Simulation summary

r2SCAN+U+rVV10 run on trigonal Rb₃Fe₂Cl₉ (P3̄m1) finished: largest atomic moment = 3.97 μB, magnetisation = 0.00 T, lead of parallel spins over the best other order = -77 meV per magnetic atom